DFT results

r²SCAN ΔSCF gives an O atom (neighbours Ga at 1.92 Å (which has 4 O), Zn at 1.97 Å (4 O), In at 2.13 Å (5 O), Zn at 2.25 Å (5 O); 2.48 Å from the defect) at an O vacancy (charge 0; the missing O was bonded to 3 In and 1 Ga; nearest metals Ga at 1.8 Å, In at 2.0 Å, In at 2.3 Å, In at 2.6 Å and Ga at 3.6 Å) in InGaZnO4 with an amorphous structure (remark: not checked against measurements; a learned potential made the glass; it may ionize in a larger cell) an O 1s chemical shift in binding energy, referenced to the average of all O sites in the defect-free film of 0.24 eV.